{"compound": "second transition state in the aqueous cleavage of the Si-Si bond of SiH(SiH3)2-SiH3 (a cluster model of silicon) by water (helped by H3PO4)", "system": "3 further explicit waters, etchant at 1 mol/L, associative path; at this point: Si-Si breaks and H transfer", "method": "B3LYP-D4/C-PCM", "Si-Si distance (bond to the leaving group) [Å]": 3.449, "magnitude of the imaginary frequency [cm-1]": 218}